Simulation summary

With DFT (PBE), we obtain for a neutral S vacancy (3-fold site) in MgNi4S8 (space group R-3m) (26-atom cell) a mean outward NN displacement Δr around the defect of 0.173 angstrom and a largest atomic shift in the host crystal of 0.290 angstrom.
Calculations on a neutral Se monovacancy (site 2 of 2) in Cd4SSe2Te (space group P3m1, trigonal) (32-site supercell) with DFT (PBE) yield a mean outward NN displacement Δr around the defect of -0.208 angstrom and a largest atomic shift in the host crystal of 0.905 angstrom.
Calculations on a neutral Pd-on-S antisite defect (site 3 of 3) in Ta2PdS6 (space group C2/m, monoclinic) (27-site supercell) with rev-vdW-DF2 yield a mean outward NN displacement Δr around the defect of 0.024 angstrom and a largest atomic shift in the host crystal of 0.148 angstrom.
Calculations on a neutral Nb-on-K antisite in K3B2Nb3O12 (space group P-62m) (40-atom cell) with DFT (PBE) yield a mean outward NN displacement Δr around the defect of -0.152 angstrom and a largest atomic shift in the host crystal of 0.590 angstrom.
Calculations on a neutral P vacancy (next to 3 Al and 1 Ga) in AlGa3N2P2 (space group P3m1) (under +2.4% of biaxial strain in the (0001) plane, 32-atom cell) with DFT (PBEsol) yield a mean outward NN displacement Δr around the defect of -0.059 angstrom and a largest atomic shift in the host crystal of 0.219 angstrom.
With DFT (PBEsol), we obtain for a neutral Cl vacancy in rock-salt AgCl (space group Fm-3m) (32-atom cell) a mean outward NN displacement Δr around the defect of -0.720 angstrom and a largest atomic shift in the host crystal of 0.720 angstrom.
Calculations on a neutral O monovacancy (next to 1 Al and 3 Sc) in ScZnAlO4 (space group R3m, rhombohedral) (28-atom supercell, -3% in-plane biaxial strain, (0001)-oriented in the ordered crystal's frame) with DFT (PBEsol) yield a mean outward NN displacement Δr around the defect of -0.010 angstrom and a largest atomic shift in the host crystal of 0.051 angstrom.
Calculations on a neutral Al-on-Mo antisite in Ti2MoAl (space group Fm-3m) (32-atom cell) with DFT (PBEsol) yield a mean outward NN displacement Δr around the defect of 0.026 angstrom and a largest atomic shift in the host crystal of 0.038 angstrom.
Calculations on a neutral S vacancy (next to 4 Hg) in Hg2Zn3S2Te3 (space group Cm) (30-atom cell) with DFT (PBEsol) yield a mean outward NN displacement Δr around the defect of -0.187 angstrom and a largest atomic shift in the host crystal of 1.869 angstrom.
With PBE+D3(BJ), we obtain for a neutral Se-on-Sb antisite (6-fold site) in Sb2Se3 (space group Pnma) (40-atom cell) a mean outward NN displacement Δr around the defect of 0.019 angstrom and a largest atomic shift in the host crystal of 0.370 angstrom.
With DFT (PBE), we obtain for a neutral In monovacancy in In4Sb3As (space group P-43m, cubic) (32-site supercell) a mean outward NN displacement Δr around the defect of -0.400 angstrom and a largest atomic shift in the host crystal of 0.455 angstrom.
Calculations on a neutral Ti monovacancy (next to 6 Ge and 4 Si) in TiGeSi (space group F222, orthorhombic) (36-site supercell) with DFT (PBEsol) yield a mean outward NN displacement Δr around the defect of -0.049 angstrom and a largest atomic shift in the host crystal of 0.119 angstrom.
Calculations on a neutral In monovacancy (site 4 of 4) in In2GaAs2Sb (space group P3m1, trigonal) (36-site supercell) with DFT (PBEsol) yield a mean outward NN displacement Δr around the defect of -0.537 angstrom and a largest atomic shift in the host crystal of 0.623 angstrom.
Calculations on a neutral Zr-on-Ti antisite defect in ZrTiGe2Si2 (space group F222, orthorhombic) (36-site supercell) with DFT (PBE) yield a mean outward NN displacement Δr around the defect of 0.047 angstrom and a largest atomic shift in the host crystal of 0.061 angstrom.
Calculations on a neutral Si monovacancy (site 2 of 2) in WMoSi2C4 (space group P3m1, trigonal) (32-site supercell) with DFT (PBEsol) yield a mean outward NN displacement Δr around the defect of 0.230 angstrom and a largest atomic shift in the host crystal of 0.265 angstrom.
With r2SCAN meta-GGA, we obtain for a neutral As vacancy in AlBAsSb (space group R3m) (28-atom cell) a mean outward NN displacement Δr around the defect of -0.664 angstrom and a largest atomic shift in the host crystal of 2.630 angstrom.